Computed values

| formula | symmetry | case | functional | remark | enthalpy relative to the P31c structure [meV/atom] |
|---|---|---|---|---|---|
| willemite-II silicon nitride | No. 220 | under an applied pressure of 1.5 GPa | optB88-vdW | doubtful: it includes the strain energy of another functional's geometry | 70.59 |